Simulation summary

| crystal | space group | system | functional | remark | energy of formation [eV] |
|---|---|---|---|---|---|
| tin sesquioxide | C2/m | neutral O monovacancy (site 1 of 3), 30-atom cell, O-rich | optB88-vdW | doubtful: it includes the strain energy of another functional's geometry | 3.44 |